First-principles data

Calculations on CaCuFeF7 (C2/c) with PBE+U yield a formation energy per atom of -2.85 eV/atom.

With DFT (PBE), we obtain for Y2CaS4 (Fd-3m) a density of 3.019 g/cm^3, an average nearest-neighbor distance of 2.725 Å, a length of lattice vector a of 11.51 Å and an Y-site bond length averaged over the 6 nearest neighbours of 2.754 Å. In the lab, Y2CaS4 (Yb3S4 type, Pnma) shows a density of 3.48 g/cm³ (low-temperature modification, X-ray).